First-principles data

- gas-phase reaction MoOF4 + SiF(OH)(OSiH3)2 → MoO(OSiF(OSiH3)2)F3 + HF, second reactant: a molecular model of a silanol beside a fluoride; surface modeled: silica: ωB97M-V//ωB97X-D3(BJ) (ωB97X-V for some structures) Eckart tunneling correction factor for the highest transition state at 100 °C 1.4, Eckart tunneling correction factor for the highest transition state at 200 °C 1.2, Eckart tunneling correction factor for the highest transition state at 300 °C 1.2, Eckart tunneling correction factor for the highest transition state at 400 °C 1.1
- the gas-phase reaction HfCpCl3 + cyclo[CH2SiH2CH2SiH2] → Hf(CH2SiH2CH2SiH2(cyclo[CHCHCHCHCH]))Cl3, second reactant: a molecular model of a carbosilane ring of two Si; surface modeled: a low-k organosilicate: ωB97M-V//ωB97X-D3(BJ) (remark: another of the model's groups binds in the highest saddle, which may lie too low) Eckart tunneling correction factor for the highest transition state at 100 °C 1, Eckart tunneling correction factor for the highest transition state at 200 °C 1, Eckart tunneling correction factor for the highest transition state at 300 °C 1, Eckart tunneling correction factor for the highest transition state at 400 °C 1
- gas-phase silylation Co(tmeda)Cl2 + Si2H6 → Co(tmeda)(SiH3)Cl + SiH3Cl, tmeda: tetramethylethylenediamine: ωB97M-V//ωB97X-D3(BJ) Eckart tunneling correction factor for the highest transition state at 100 °C 1, Eckart tunneling correction factor for the highest transition state at 200 °C 1, Eckart tunneling correction factor for the highest transition state at 300 °C 1, Eckart tunneling correction factor for the highest transition state at 400 °C 1
- the gas-phase ligand exchange Rh(CH2CHCH2)3 + Si2H6 → RhH(CH2CHCH2)2 + CH2CHCH2SiH2SiH3: ωB97M-V//ωB97X-D3(BJ) Eckart tunneling correction factor for the highest transition state at 100 °C 1, Eckart tunneling correction factor for the highest transition state at 200 °C 1, Eckart tunneling correction factor for the highest transition state at 300 °C 1, Eckart tunneling correction factor for the highest transition state at 400 °C 1
- the gas-phase ligand exchange TiF4 + SiH2Cl2 → TiClF3 + SiH2ClF: ωB97M-V//ωB97X-D3(BJ) Eckart tunneling correction factor for the highest transition state at 100 °C 1, Eckart tunneling correction factor for the highest transition state at 200 °C 1, Eckart tunneling correction factor for the highest transition state at 300 °C 1, Eckart tunneling correction factor for the highest transition state at 400 °C 1
- homogeneous gas reaction MoO2F2 + SiH4 → MoH(O)(SiH3O)F2 (addition route): ωB97M-V//ωB97X-D3(BJ) Eckart tunneling correction factor for the highest transition state at 100 °C 1.1, Eckart tunneling correction factor for the highest transition state at 200 °C 1.1, Eckart tunneling correction factor for the highest transition state at 300 °C 1, Eckart tunneling correction factor for the highest transition state at 400 °C 1
- the gas-phase reaction Al(CH3CH(CH3)O)(CH3)2 + cyclo[NHSiH2NHSiH2] → Al(cyclo[NSiH2NHSiH2])(CH3)2 + CH3CH(CH3)OH, second reactant: a molecular model of a silazane ring of two Si; surface modeled: silicon nitride: ωB97M-V//ωB97X-D3(BJ) Eckart tunneling correction factor for the highest transition state at 100 °C 1, Eckart tunneling correction factor for the highest transition state at 200 °C 1, Eckart tunneling correction factor for the highest transition state at 300 °C 1, Eckart tunneling correction factor for the highest transition state at 400 °C 1
- Nb((CH3)3CN)(N(CH3)2)3 + H2O → Nb((CH3)3CNH)(N(CH3)2)3(OH) (addition, gas phase): ωB97M-V//ωB97X-D3(BJ) Eckart tunneling correction factor for the highest transition state at 100 °C 3.6, Eckart tunneling correction factor for the highest transition state at 200 °C 2.2, Eckart tunneling correction factor for the highest transition state at 300 °C 1.7, Eckart tunneling correction factor for the highest transition state at 400 °C 1.5
- the gas-phase protolysis MoO2Br2 + N2H4 → MoO2(NH2NH)Br + HBr: ωB97M-V//ωB97X-D3(BJ) Eckart tunneling correction factor for the highest transition state at 100 °C 1, Eckart tunneling correction factor for the highest transition state at 200 °C 1, Eckart tunneling correction factor for the highest transition state at 300 °C 1, Eckart tunneling correction factor for the highest transition state at 400 °C 1
- gas-phase reaction SiHCl3 + CH3CH(CH3)OH → SiCl3OCH(CH3)2 + H2: ωB97M-V//ωB97X-D3(BJ) Eckart tunneling correction factor for the highest transition state at 100 °C 4.5, Eckart tunneling correction factor for the highest transition state at 200 °C 2.3, Eckart tunneling correction factor for the highest transition state at 300 °C 1.7, Eckart tunneling correction factor for the highest transition state at 400 °C 1.5
- gas-phase silyl group transfer between RhCl(PF3)2 and Si2H6 producing Rh(SiH3)(PF3)2 and SiH3Cl: ωB97M-V//ωB97X-D3(BJ) Eckart tunneling correction factor for the highest transition state at 100 °C 1, Eckart tunneling correction factor for the highest transition state at 200 °C 1, Eckart tunneling correction factor for the highest transition state at 300 °C 1, Eckart tunneling correction factor for the highest transition state at 400 °C 1
- the gas-phase reaction HCl + cyclo[OSiH2OSiH2] → HOSiH2OSiH2Cl, second reactant: a molecular model of a siloxane ring of two Si; surface modeled: silica: ωB97M-V//ωB97X-D3(BJ) Eckart tunneling correction factor for the highest transition state at 100 °C 1.3, Eckart tunneling correction factor for the highest transition state at 200 °C 1.2, Eckart tunneling correction factor for the highest transition state at 300 °C 1.1, Eckart tunneling correction factor for the highest transition state at 400 °C 1.1
- homogeneous gas reaction MoO2Br2 + H2O → MoO(OH)2Br2 (addition route): ωB97M-V//ωB97X-D3(BJ) Eckart tunneling correction factor for the highest transition state at 100 °C 4.9, Eckart tunneling correction factor for the highest transition state at 200 °C 2.5, Eckart tunneling correction factor for the highest transition state at 300 °C 1.8, Eckart tunneling correction factor for the highest transition state at 400 °C 1.5
- gas-phase oxidative addition Ir(acac)(cod) + H2O → IrH(acac)(cod)(OH), acac: acetylacetonate, cod: 1,5-cyclooctadiene: ωB97M-V//ωB97X-D3(BJ) Eckart tunneling correction factor for the highest transition state at 100 °C 3.3, Eckart tunneling correction factor for the highest transition state at 200 °C 2, Eckart tunneling correction factor for the highest transition state at 300 °C 1.6, Eckart tunneling correction factor for the highest transition state at 400 °C 1.4
- bimolecular gas-phase abstraction step CH3 + NiCl2 → CH3Cl + NiCl: ωB97M-V//ωB97X-D3(BJ) Eckart tunneling correction factor for the highest transition state at 100 °C 1, Eckart tunneling correction factor for the highest transition state at 200 °C 1, Eckart tunneling correction factor for the highest transition state at 300 °C 1, Eckart tunneling correction factor for the highest transition state at 400 °C 1
- the gas-phase ligand exchange Si(CH3)4 + SiH2Cl2 → SiCl(CH3)3 + SiH2ClCH3: ωB97M-V//ωB97X-D3(BJ) Eckart tunneling correction factor for the highest transition state at 100 °C 1, Eckart tunneling correction factor for the highest transition state at 200 °C 1, Eckart tunneling correction factor for the highest transition state at 300 °C 1, Eckart tunneling correction factor for the highest transition state at 400 °C 1